Simulation summary

## Zr2WMoS8 (space group Pmm2)
GFN1-xTB (tight binding) results
remark: doubtful: it relaxed to a cell whose proportions differ from the given one's by over 8%
calculated energy gap: 0.08 eV

## PoSe₃ (space group Im3̄m, cubic), (001) in-plane biaxial strain of +2.25%, no out-of-plane cell relaxation
PBEsol+SOC results
calculated energy gap: 0.00 eV

## Na₂La₂SbCl₅ (space group I4/mmm, tetragonal), at 0.5 GPa
rev-vdW-DF2 results
remark: doubtful: the gap is so narrow that the bands may be crossed or inverted
calculated energy gap: 0.06 eV

## Au2HgSiS3Se (space group Cm), on the lattice of Ag2HgSiS3Se
evGW0@r2SCAN results
calculated energy gap: 1.20 eV

## C20H14S2 (space group P21/c)
r2SCAN+D3(BJ) results
calculated energy gap: 1.22 eV

## ScCd₃AlO₆ (scandium cadmium aluminum oxide) (space group R3m, rhombohedral)
HSE results
calculated energy gap: 2.00 eV

## ZrPb (space group Cmcm)
HSE results
calculated energy gap: 0.00 eV

## BaNa₂GeSSe₃ (space group Cm, monoclinic), -1% equibiaxial strain in (001)
HSE results
calculated energy gap: 2.82 eV

## ordered Hf₀.₅Ti₀.₅MoN (space group Pm, monoclinic), strained +2.25% in shear between [001] and [010]
r²SCAN results
calculated energy gap: 0.00 eV

## Ga₂Al₄N₃As₃ (space group Cm, monoclinic), under uniaxial strain of +2% in the [010] direction
GGA-PBEsol results
calculated energy gap: 0.00 eV

## carbon ditelluride (CTe₂) (space group Pbcn, orthorhombic), at 0.5 GPa
GW (G₀W₀@HSE06) results
calculated energy gap: 1.70 eV

## MoMnCl₅ (molybdenum manganese chloride) (space group C2/c, monoclinic)
r²SCAN results
calculated energy gap: 1.50 eV